{"formula": "a free-standing (101) film of 6 cation layers cut from polar orthorhombic (Pca21) ZrO2", "case": "polar axis c, with 1 × (F⁻ added on the positive face and O replaced by F on the negative face) per 37 Å² cell", "xc": "one-shot HSE06 on r2SCAN+rVV10 orbitals and geometries", "remark": "this method missed its lab check; the k-mesh can miss a band edge", "IE from the bulk valence band edge (P⁺ face) [eV]": 7.69, "ionization energy from the bulk VBM at the negative polar surface [eV]": 8.46}
{"formula": "free-standing (011) slab of monoclinic (P21/c) HfO2 with 8 cation layers", "case": "with 1 × (3 O → 2 N) substitution on each surface per 37 Å² cell", "xc": "HSE06 on r2SCAN+rVV10 geometries", "remark": "not checked against measurements; the k-mesh can miss a band edge", "ionisation potential averaged over the two faces [eV]": 5.71, "depth of the conduction band minimum below the vacuum level, averaged over both faces [eV]": 1.48, "calculated energy gap (counting any surface states) [eV]": 4.23}
{"formula": "isolated slab with 6 metal-atom layers built from bulk ferroelectric Pca21 Hf0.5Zr0.5O2 in the (001) orientation", "case": "P ∥ c, alt. Hf/Zr planes, F⁻ ads. on (+) face, H⁺ ads. on (−) face, 1 each per 26 Å²", "xc": "HSE06 on r2SCAN+rVV10 geometries", "remark": "this method missed its lab check; sensitive to the arrangement of H; the k-mesh can miss a band edge", "IE from the bulk valence band edge (P⁺ face) [eV]": 7.49, "ionization energy from the bulk VBM at the negative polar surface [eV]": 7.43}